Q: What does r²SCAN give for In2SbS (space group P4/mmm, #123)?
A: The crystallographic density Dx is 6.298 g/cm3, the mean distance to the closest neighbouring atom is 2.912 Å, the lattice parameter along the a axis is 4.166 Å, the length of lattice vector c is 5.824 Å and the mean distance between the sulfur site and the 6 closest atoms is 2.935 Å.